Simulation summary

MACE-MPA-0 (machine-learned potential) run on Cs2Pb2O3 in R-3m finished: V/N = 29.6 Å³ per atom
r2SCAN+rVV10 run on P2Te2O7 in C2/m finished: electron band mass = 0.54 m_e